Computed values

Compound; Case; Method; Remark; Electron affinity from the bulk CBM at the positive polar surface [eV]; χ (bulk CBM, P⁻ surface) [eV]
isolated slab with 8 metal-atom layers built from bulk ferroelectric Pca21 Hf0.5Zr0.5O2 in the (011) orientation; polarization along the c axis, alternating Hf/Zr layers, per 37 Å² surface cell: 3 adsorbed H2O per side, 1 H⁺ moved from the positive to the negative side; one-shot HSE06 on r2SCAN+rVV10 orbitals and geometries; "not checked against measurements; some molecules are loosely bound and turn easily; sensitive to the arrangement of H; the k-mesh can miss a band edge"; 1.01; 1.65